Within r2SCAN meta-GGA, a RhZn5(0 0 1) slab (Immm) (outermost layer 2 Zn, subsurface RhZn) is found to have an outer atoms move out from slab middle (Zn) of 0.02 Å.